Computed values

hexagonal OZr3(11-20) (P6322, no. 182), film 14.0 angstroms in thickness; BEEF-vdW; vacuum work function: 3.5 eV
Ti4GaGeN2 (P-6m2), (11-20) surface, 6.0 Å film; vdW-DF3-opt1; vacuum work function: 3.8 eV
Ti2SnN (P63/mmc), (11-20) surface, 6.3 Å film; HSE06; vacuum work function: 3.9 eV
Ta2PdAl3 (P63/mmc), (10-10) surface, 13.4 Å film; r2SCAN+SOC; vacuum work function: 4.2 eV
Ba2CuO3 (Immm), (100) surface, 9.4 Å film; r2SCAN+rVV10; vacuum work function: 2.8 eV
orthorhombic CrIr(100) (Cmmm, no. 65), film 8.6 angstroms in thickness; r²SCAN (remark: doubtful); vacuum work function: 4.2 eV
Sc2Se, (100) surface slab, thickness t ≈ 7 Å; PBEsol; vacuum work function: 3.5 eV
cubic CoHfInNi(110) (F-43m, no. 216), film 8.7 angstroms in thickness; AM05; vacuum work function: 3.9 eV
tetragonal HfNbSn(100) (I4/mmm, no. 139), film 6.0 angstroms in thickness; PBEsol; vacuum work function: 4.4 eV
monoclinic C2NTe3Y6(010) (C2/m, no. 12), film 5.6 angstroms in thickness; r2SCAN+SOC; vacuum work function: 3.2 eV
Ti3Ga (Pm-3m), (111) surface, 6.9 Å film; HISS; vacuum work function: 4.2 eV
orthorhombic B2CU(001) (Pmma, no. 51), film 4.1 angstroms in thickness; HSE06; vacuum work function: 4.5 eV
MgRu6V5, (001) surface slab, approximately 13 Å thick, {110} in cubic notation, with osmium replacing the outermost ruthenium; r²SCAN; vacuum work function: 5.1 eV
rhombohedral IrRu4(10-11) (R-3m, no. 166), film 4.6 angstroms in thickness; r2SCAN+SOC; vacuum work function: 5.0 eV
tetragonal Br4Cs2I2Tc(100) (I4/mmm, no. 139), film 3.9 angstroms in thickness; PBEsol; vacuum work function: 5.3 eV
cubic FeLiPtTi(110) (F-43m, no. 216), film 4.2 angstroms in thickness; PBEsol (remark: doubtful); vacuum work function: 3.7 eV